Computed values

* Ba₂YCu₃O₈ (No. 123), S_{O} (site 1 of 3), 12.5% S: DFT (r2SCAN) doped-site bond distance d_avg, averaged over the 2 nearest neighbours 2.364 Å, relative change in volume per atom 6.867 %
* FeNiB₂ (No. 26), S_{B} (site 1 of 2), 25% S: DFT (PBE) doped-site bond distance d_avg, averaged over the 2 nearest neighbours 2.010 Å, relative change in volume per atom 25.14 %
* Sr₂TiGeO₆ (No. 225), Cl_{O}, 1 in 24: DFT (PBEsol) doped-site bond distance d_avg, averaged over the 2 nearest neighbours 2.262 Å, relative change in volume per atom 3.809 %
* AgAuO (No. 67), Mg_{Au}, 1 in 8: DFT (PBEsol) doped-site bond distance d_avg, averaged over the 2 nearest neighbours 1.963 Å, relative change in volume per atom -4.566 %
* S (P3221), Sb substituting for S, 1 in 27: DFT (PBE) doped-site bond distance d_avg, averaged over the 2 nearest neighbours 2.466 Å, relative change in volume per atom 2.976 %
* trigonal tellurium, Bi_{Te}, 1 in 27: PBE+D3(BJ) doped-site bond distance d_avg, averaged over the 2 nearest neighbours 2.995 Å
* CsCu₂I₃ (No. 63), Se_{I} (5-fold site), 1 in 12: DFT (PBE) doped-site bond distance d_avg, averaged over the 2 nearest neighbours 2.286 Å, relative change in volume per atom -1.181 %
* double perovskite Ba₂ScNbO₆ (No. 225), Cl_{O}, 16.7% Cl: DFT (PBEsol) doped-site bond distance d_avg, averaged over the 2 nearest neighbours 2.488 Å, relative change in volume per atom 10.73 %